Calculated properties

monoclinic hafnium oxide, Ca–F complex (Ca_Hf–F_O), charge 0, spin 1/2, on the O site with 3 Hf at a mean 2.08 Å, about C1 symmetry, nucleus: Hf with 7 O at 2.02 to 2.34 Å, 2.04 Å from the atom with the most spin | HSE06 (remark: this charge is never the stable one; the isotropic part lacks core polarization) | smallest-magnitude principal value of the ¹⁷⁷Hf hyperfine tensor: -24.8 MHz | principal component of A(¹⁷⁷Hf) with the second-largest magnitude: -26.6 MHz | principal component of A(¹⁷⁷Hf) with the largest absolute value: -28.9 MHz